Calculated properties

With r2SCAN+rVV10, we obtain for RuPtNi2Al4 (P4mm) a mean density of states in a window of roughly ±0.4 eV centred on EF of 0.367 states/eV per atom. With r²SCAN, we obtain for substitutional Ta on the Pt site (Ta_Pt) in platinum telluride (PtTe) (R-3m) (1/14 substitution) a mean density of states in a window of roughly ±0.4 eV centred on EF of 0.436 states/eV per atom. With HISS, we obtain for In substituting for Sn in ScPt9Sn2 (P4/mmm) (1 in 4) a mean density of states in a window of roughly ±0.4 eV centred on EF of 0.405 states/eV per atom. With HSE06, we obtain for substitutional Ge on the Cr site (Ge_Cr) in CrIr3 intermetallic (Pm-3m) (1/8 substitution) a mean density of states in a window of roughly ±0.4 eV centred on EF of 0.523 states/eV per atom, a spin polarization near EF of 36.63 % and a maximum local spin moment of 3.017 μB. Calculations on Sn2Si3Ge2C (Pm) with r²SCAN yield a mean density of states in a window of roughly ±0.4 eV centred on EF of 0.114 states/eV per atom and an energy relative to the composition-weighted average of Sn2Ge5C and Sn2Si5C in their Pm forms of -19.65 meV per atom. With r²SCAN, we obtain for substitutional Sc on the Ge site (Sc_Ge) in A15 Nb3Ge (Pm-3n) (Sc doping level: 25%) a mean density of states in a window of roughly ±0.4 eV centred on EF of 0.856 states/eV per atom. Calculations on Ti2TaRuAl4 intermetallic (Pmm2) with HSE06 yield a mean density of states in a window of roughly ±0.4 eV centred on EF of 0.472 states/eV per atom. With HSE06, we obtain for Ag substituting for Pd (next to 4 Al and 8 Pd) in TaPd6Al (P4/mmm) (1 in 24) a mean density of states in a window of roughly ±0.4 eV centred on EF of 0.264 states/eV per atom. With LDA, we obtain for a neutral C-site vacancy (V_C) in GeSi6C (Pmm2) (32 atoms per supercell) a mean density of states in a window of roughly ±0.4 eV centred on EF of 0.171 states/eV per atom. With PBEsol, we obtain for vanadium titanium molybdenum oxide (V2TiMoO8) (Cmm2) a mean density of states in a window of roughly ±0.4 eV centred on EF of 0.488 states/eV per atom, a spin polarization near EF of 34.29 %, a shear modulus (VRH average) of 104.2 GPa, a Young's modulus E in the Hill approximation of 271.0 GPa, a maximum local spin moment of 1.037 μB and a ν (Hill average) of 0.301. With HSE06, we obtain for substitutional Pb on the Sn site (Pb_Sn) in magnesium titanium tin carbide (MgTi4SnC2) (P-6m2) (1/4 substitution) a mean density of states in a window of roughly ±0.4 eV centred on EF of 0.356 states/eV per atom. Calculations on C15 NbCr2 with OFR2 yield a mean density of states in a window of roughly ±0.4 eV centred on EF of 1.086 states/eV per atom. Calculations on substitutional Cd on the Al site (Cd_Al) in tau-MnAl (1/16 substitution) with TASK yield a mean density of states in a window of roughly ±0.4 eV centred on EF of 0.513 states/eV per atom, a spin polarization near EF of -49.33 % and a maximum local spin moment of 3.595 μB. With r2SCAN-L, we obtain for Zr3W3Al2C4 (P3m1) a mean density of states in a window of roughly ±0.4 eV centred on EF of 0.432 states/eV per atom. Calculations on Se substituting for S in Sc2InS4 (I41/amd) (1 in 16) with BEEF-vdW yield a mean density of states in a window of roughly ±0.4 eV centred on EF of 0.401 states/eV per atom. Calculations on Pd substituting for Sn in δ-AuSn (P63/mmc) (25% Pd) with vdW-DF3-opt2 yield a mean density of states in a window of roughly ±0.4 eV centred on EF of 0.465 states/eV per atom.